Q: What does rev-vdW-DF2 give for Ag substituting for one Si atom at a depth of 1.9 Å in Si-terminated NbSi2(10-12)?
A: The h_Ag above the clean-surface top atomic plane is -1.89 angstrom, the distance of Ag from the ideal lattice position is 0.09 angstrom, the closest silver–silicon contact distance is 2.59 angstrom, the closest silver–niobium contact distance is 2.71 angstrom, the Bader net atomic charge Q(Ag) is -0.57 e and the maximum host-atom displacement Δr_max is 0.23 angstrom.

Task: estimate the rev-vdW-DF2 result for Ag in place of one Al atom in the top plane of the Al/Co-terminated CoAl(110) surface.
Answer: h_Ag above the clean-surface top atomic plane 0.27 angstrom, distance of Ag from the ideal lattice position 0.27 angstrom, closest silver–cobalt contact distance 2.58 angstrom, closest silver–aluminum contact distance 2.83 angstrom, Bader net atomic charge Q(Ag) -0.30 e and maximum host-atom displacement Δr_max 0.08 angstrom

Q: What does rev-vdW-DF2 give for Ag in place of one Si atom 3.1 Å below the Ni-terminated δ-Ni2Si(100) surface (axes b < a < c)?
A: The h_Ag above the clean-surface top atomic plane is -3.01 angstrom, the distance of Ag from the ideal lattice position is 0.11 angstrom, the closest silver–nickel contact distance is 2.44 angstrom, the closest silver–silicon contact distance is 2.78 angstrom, the Bader net atomic charge Q(Ag) is -0.19 e and the maximum host-atom displacement Δr_max is 0.56 angstrom.

Task: estimate the rev-vdW-DF2 result for Ag in place of one Ir atom 2.2 Å below the Ir(111) surface.
Answer: h_Ag above the clean-surface top atomic plane -2.19 angstrom, distance of Ag from the ideal lattice position 0.01 angstrom, closest silver–iridium contact distance 2.75 angstrom, Bader net atomic charge Q(Ag) 0.17 e and maximum host-atom displacement Δr_max 0.08 angstrom

Task: estimate the rev-vdW-DF2 result for the Ag_W defect 3.1 Å below the W(100) surface.
Answer: h_Ag above the clean-surface top atomic plane -3.09 angstrom, distance of Ag from the ideal lattice position 0.04 angstrom, closest silver–tungsten contact distance 2.73 angstrom, Bader net atomic charge Q(Ag) -0.47 e and maximum host-atom displacement Δr_max 0.06 angstrom

Q: What does rev-vdW-DF2 give for Ag substituting for one Cu atom in the first layer of the Cu(100) surface?
A: The h_Ag above the clean-surface top atomic plane is 0.33 angstrom, the distance of Ag from the ideal lattice position is 0.33 angstrom, the closest silver–copper contact distance is 2.62 angstrom, the Bader net atomic charge Q(Ag) is -0.11 e and the maximum host-atom displacement Δr_max is 0.05 angstrom.

Task: estimate the rev-vdW-DF2 result for substitutional Ag at the Co site 0.9 Å below the Co/Si-terminated CoSi(100) surface (structural relaxation displaces silver from the site).
Answer: h_Ag above the clean-surface top atomic plane 0.82 angstrom, distance of Ag from the ideal lattice position 1.68 angstrom, closest silver–silicon contact distance 2.47 angstrom, closest silver–cobalt contact distance 2.80 angstrom, Bader net atomic charge Q(Ag) -0.13 e and maximum host-atom displacement Δr_max 0.31 angstrom

Q: What does rev-vdW-DF2 give for Ag in place of one Al atom 1.1 Å below the Al-terminated Al3Ta(110) surface?
A: The h_Ag above the clean-surface top atomic plane is -0.81 angstrom, the distance of Ag from the ideal lattice position is 0.25 angstrom, the closest silver–aluminum contact distance is 2.64 angstrom, the closest silver–tantalum contact distance is 2.84 angstrom, the Bader net atomic charge Q(Ag) is -1.17 e and the maximum host-atom displacement Δr_max is 0.09 angstrom.